An O atom (bonded to 1 In and 2 Ga; 2.98 Å from the defect) at an O vacancy holding one H (charge +1; as H on metal; the missing O was bonded to 1 Ga and 2 Zn; nearest metals Ga at 1.8 Å, Zn at 2.1 Å, Zn at 2.8 Å, In at 3.1 Å and Ga at 3.7 Å) in InGaZnO₄ (amorphous, low density, 4.75 g/cm³) was studied in LAK on r2SCAN geometries (remark: such values missed their lab check; a learned potential made the glass), where its ¹⁷O quadrupolar coupling constant C_Q equals 3.99 MHz. F on O's site next to a vacancy of Si in alpha-quartz SiO2 (P3221) (charge +1, C1 symmetry, local vibrational mode: the 2nd highest of 2 found about its light atoms, mainly a stretch of Si-F, in a phonon gap) was studied in RPBE at r2SCAN's lattice (remark: its lab check passed, but had no case like this; further local modes may be missing), where its harmonic vibrational frequency (72-site supercell, single k-point) equals 919 1/cm. Within optB88-vdW//r2SCAN+rVV10, the reaction Ru(EtCp)2 → C14H17Ru* + H* (by C-H scission; Ru(EtCp)2 = bis(ethylcyclopentadienyl)ruthenium) at a full inhibitor layer of trimethoxy(propyl)silane (bound by Si(nPr)(OMe)3 → SiC6H15O3* + ½ H2; 1.9 per nm²), less one molecule per cell, on clean (0001) facet of Ru (supercell area of 1.57 nm²) (remark: not checked against measurements) is found to have an ETS − E(separated reactants) of -1.10 eV, an activation barrier from the adsorbed state of 0.03 eV, a change in transition-state energy due to the inhibitor (inhibited − uninhibited, most favorable site on each) of 0.57 eV and a reaction energy from the separated reactants to the adsorbed products of -1.80 eV. The reaction Mo(CO)6 → Mo(CO)5* + CO* at a full inhibitor layer of methanethiol (bound by MeSH → CH3S* + ½ H2; 8.1 per nm²) on clean (110) facet of W (10 Pa gas pressure, 1.48 nm² cell) was studied in transition-state theory on rev-vdW-DF2//r2SCAN+rVV10 (remark: not checked against measurements; a higher saddle may lie on the way; from a constrained structure, not a true saddle; other bonds change too; the inhibitors move aside, over an unknown barrier; the product can fall back, so it assumes a further step that takes 1 s; the top may be a constrained point on the way into the layer; with estimated vibrations), where its log10 of the net turnover frequency in s⁻¹ at 150 °C, neglecting competing reactions equals -37.3, its log10 of the net turnover frequency in s⁻¹ at 250 °C, neglecting competing reactions equals -30.8 and its log10 of the net turnover frequency in s⁻¹ at 350 °C, neglecting competing reactions equals -27.8. Within HSE06, interstitial hydrogen near the interface between amorphous SiO₂ and the underlying amorphous InGaZnO₄ (site in a-SiO₂ at 1.5 Å from interface no. 1, bound to 1 O in the +1 state and to 1 In plus 1 Zn in the -1 state) (remark: one site in one model; shallow levels aren't counted) is found to have a stable charge state across the a-InGaZnO₄ band gap of 1 e. Within HSE06 ΔSCF on r2SCAN+rVV10 geometries, a C atom (in C4H13N2Si; bonded to 3 H and N; one of 4 alike) of the adsorbed product of the step N-H* + SiH(NMe2)3 → N-SiH(NMe2)2* + HNMe2 on β-Si₃N₄(0001) surface with 6.0 NH₂ and 6.0 NH groups per nm² (coverage 0.67 × 10¹⁴ cm⁻²) (remark: not checked against measurements; the product may have lower forms) is found to have a C 1s BE shift relative to C coordinated to 3 H and one N in tris(dimethylamino)silane (TDMAS) vapor of -0.88 eV. Within r2SCAN+rVV10 on rescaled r2SCAN geometries, interstitial Cl in Mo (Im-3m) (most stable site, Cl taken from HCl with release of H2) (remark: not checked against measurements) is found to have a solution energy E_sol excluding zero-point energy of 7.05 eV and a solution energy with zero-point vibrational energy (ZPVE) evaluated at the r2SCAN level of 7.08 eV. a (-101) twinning interface in monoclinic HfO₂ was studied in HSE06 (remark: not checked against measurements), where its work of separation (W_sep) equals 2.24 J m⁻². the reaction SiCl3I* → SiCl3* + I* on Si-terminated CoSi2(111) was studied in rev-vdW-DF2, where its Si–I distance in the transition state, breaking bond equals 2.78 Å, its absolute value of the transition-state imaginary frequency, frozen slab equals 83 1/cm, its net charge on the adsorbate at the saddle point (Bader partitioning) equals -0.14 e and its ΔZPE‡ (forward) equals -0.02 eV. Within PBEsol, nickel substituted for silicon at the (110) twin boundary in MnP-structured NiSi (one antisite atom per 0.68 nm²) (remark: not checked against measurements; the fracture surfaces are metastable) is found to have an embrittling potency per antisite atom in the Rice-Wang model, in the sign convention negative = embrittler and positive = cohesion enhancer, antisite atom not moved from its as-cleaved site of 0.33 eV. Within r2SCAN+rVV10, a 2-atom Ru cluster on Si(100)-(2×1), with one OH and one H on each dimer, and every OH on the same side of the row (lowest form found, including any reaction with the surface) (remark: this method missed its lab check; an atom lies within the surface; it reacts with the surface, and a lower structure may well be missing) is found to have an Eb = [n E_adatom/slab − E_cluster/slab − (n − 1) E_slab]/n of 0.13 eV, an energy per atom relative to the bulk metal of 1.52 eV and a binding energy per atom relative to free atoms (positive = bound) of 5.15 eV. Al–F bond cleavage in Al(N(CH₃)₂)3F* to give Al(N(CH₃)₂)3* and F* on the Al-terminated (110) surface of Al₃Ta was studied in r2SCAN+rVV10//rev-vdW-DF2 (remark: this method puts whole depositions too far uphill), where its reaction energy for separately adsorbed reactants and products equals -0.12 eV.